First-principles data

Ti5Ru3 (P4/mmm) by GGA-PBEsol → formation energy -0.59 eV/atom
cubic TlPd3H (Pm-3m), neutral H-site vacancy, 40-atom host supercell, chemical potentials taken from the elemental phases by PET-OMat-S (machine-learned potential) → formation energy 0.43 eV
tetragonal AgH4WNS4 (I-4), substitutional As on the N site, 1 in every 4 substituted by LDA → theoretical widest gap near the Fermi level 1.641 eV, theoretical gap between filled and empty levels 1.641 eV
trigonal Cs2TeO3 (P3) by HSE → theoretical widest gap near the Fermi level 4.725 eV, theoretical gap between filled and empty levels 4.725 eV
Rh7Si (Pmm2) by r²SCAN → density of states within about 0.4 eV of the Fermi level 1.220 states/eV per atom
tetragonal ordered Cs0.5Rb0.5BrF (I4mm) by r²SCAN → volume 29.0 Å³/atom
orthorhombic NiPt3(110) surface (Pmmm), 8.8 Å slab by WC (remark: doubtful: it includes the strain energy of another functional's geometry) → surface energy 1.85 J/m2
chalcopyrite GaAgSe2 (I-42d), substitutional Mo on the Ga site, 1 in every 10 substituted by PET-OMat-S (machine-learned potential) → substitution energy 2.29 eV
Ta4Rh5 (I4/mmm), (100) surface, 12.6 Å film by r²SCAN → mean distance to the nearest neighbour 2.601 Å, distance between the film's outermost nuclei 11.48 Å, shortest distance between two atoms 2.520 Å
tetragonal InPt8(001) surface (I4/mmm), 3.9 Å slab by r²SCAN → density of states within about 0.2 eV of the Fermi level 1.156 states/eV per atom
rhombohedral AgAuMgSr (R3m), substitutional La on the Sr site, 1 in every 13 substituted by PET-MAD-S 1.6 (machine-learned potential) → substitution energy -0.12 eV
rhombohedral Au3NiAs8 (R-3), neutral Au-site vacancy, 24-site supercell by GGA-PBEsol → density of states within about 0.4 eV of the Fermi level 0.392 states/eV per atom
two-layer pseudowollastonite (CaSiO3), substitutional In on the Ca site (site 2 of 2), 1 in every 6 substituted by r²SCAN (remark: doubtful: two programs disagree under PBEsol) → largest spin moment on one atom 0.230 μB
tetragonal Fe2CaSiP (I4mm), neutral Ca-site vacancy, 25-site supercell by r²SCAN (remark: doubtful) → mean outward shift of the defect site's first shell of neighbours -0.020 Å, largest shift of a host atom 0.227 Å
rhombohedral Mo3N2 (R-3m) by GGA-PBEsol → bulk modulus 347 GPa
monoclinic Pt3CuNi4Co2 (C2) by EAM (force field) → bulk modulus 196 GPa
rhombohedral Al4Ni2Co(0001) surface (R-3m), 6.5 Å slab by vdW-DF-cx (remark: doubtful: it includes the strain energy of another functional's geometry) → surface energy 2.03 J/m2
MgRuNiGa (F-43m) by r2SCAN+rVV10 → volume 13.1 Å³/atom
orthorhombic ZrLi2O3(010) surface (Cmmm), 4.7 Å slab by r²SCAN → surface energy 0.70 J/m2
Hg3SeTe2 (Imm2), Bi substituting for Te, 1 in 10 by HSE → theoretical gap between filled and empty levels 0.000 eV
tetragonal Ga2AuRh4Mn (P4/mmm), neutral Mn-site vacancy, 32-atom host supercell, chemical potentials taken from the elemental phases by r²SCAN (remark: doubtful: it includes the strain energy of another functional's geometry) → formation energy 2.44 eV
tetragonal Rh9MoTa2 (P4/mmm), neutral Rh-site vacancy (site 4 of 4), 48-atom host supercell, chemical potentials taken from the elemental phases by r²SCAN → formation energy 2.76 eV
NiWO4 (P2/c), Gd substituting for W, 1 in 4 by r²SCAN (remark: not the ground state; doubtful) → net spin moment of the cell 12 μB
Y8Al (I4/mmm), (101) surface, 8.7 Å film by GGA-PBEsol → mean distance to the nearest neighbour 3.183 Å, distance between the film's outermost nuclei 7.003 Å, shortest distance between two atoms 3.103 Å